DFT results

| Crystal | System | Method | Remark | O 1s XPS binding energy shift (initial-state approximation) referenced to the mean of all O sites in the defect-free film [eV] | O 1s BE shift (initial state only, same atom, defective minus pristine) [eV] |
|---|---|---|---|---|---|
| glassy InGaZnO$_{4}$ | O atom (bonded to 1 In and 2 Zn; to 1 In and 3 Zn without the defect; 3.24 Å from the defect) at an O vacancy (charge +2; the missing O was bonded to 2 Ga and 1 Zn; nearest metals Zn at 1.6 Å, Ga at 2.3 Å, Ga at 2.3 Å, Ga at 2.6 Å and Ga at 3.2 Å) | r²SCAN | not checked against measurements; a learned potential made the glass; without the cell's charged background, about 0.2 eV higher per unit of positive charge; with the core hole its sign may differ | -0.36 | -0.29 |